Simulation summary

Compound & Symmetry & Method & Volume [Å^3/atom] \\
\hline
AgBiF4 & R-3m & r²SCAN+D3(BJ) & 15.4 \\